Computed values

Task: estimate the r2SCAN result for the (100) surface of Dy4MgCo [F-43m] (no spin).
Answer: E_surf 1.12 J m⁻²

Task: estimate the r2SCAN result for orthorhombic ZrSnTe4 (021) [Cmc2_1, orthorhombic].
Answer: E_surf 0.15 J m⁻²

Q: What does r2SCAN give for the (102) surface of Li2BaTe2 [I4/mmm]?
A: The E_surf is 0.36 J m⁻².

Task: estimate the r2SCAN+rVV10 result for orthorhombic POClF2 (211) [Pnma, orthorhombic].
Answer: E_surf 0.11 J m⁻²

Task: estimate the r2SCAN result for NaCl-type sodium hydride (100).
Answer: E_surf 0.25 J m⁻²

Q: What does r2SCAN+rVV10 give for tetragonal AgInI4 (101) [I-4, tetragonal]?
A: The E_surf is 0.21 J m⁻².

Q: What does r2SCAN+rVV10 give for rhombohedral Rb6Au2Se (10-11) [R-3m, rhombohedral] (remark: perhaps lowered by a distortion)?
A: The E_surf is 0.17 J m⁻².

Task: estimate the r2SCAN result for cubic Sc2OsAu (311) [Fm-3m, cubic].
Answer: E_surf 1.82 J m⁻²

Task: estimate the r2SCAN result for hexagonal V2GeN (10-11) [P6_3/mmc, hexagonal].
Answer: E_surf 1.64 J m⁻²

Q: What does r2SCAN give for the (12-32) surface of W7Mo [R-3m]?
A: The E_surf is 3.64 J m⁻².

Q: What does r2SCAN give for the (10-1) surface of Na3ScCl6 [P21/c]?
A: The E_surf is 0.25 J m⁻².

Task: estimate the r2SCAN result for monoclinic NaLa2RuO6 (11-3) [P2_1/c, monoclinic].
Answer: E_surf 1.04 J m⁻²

Task: estimate the r2SCAN result for orthorhombic Ta3AlC (010) [Cmcm, orthorhombic].
Answer: E_surf 2.61 J m⁻²

Task: estimate the r2SCAN result for orthorhombic Nb3GaSi (021) [Cmmm, orthorhombic].
Answer: E_surf 2.46 J m⁻²

Q: What does r2SCAN give for monoclinic MgAu2SnS4 (001) [P2, monoclinic] (remark: may be polar)?
A: The E_surf is 0.76 J m⁻².

Q: What does r2SCAN give for tetragonal MnRh4 (110) [I4/m, tetragonal]?
A: The E_surf is 2.51 J m⁻².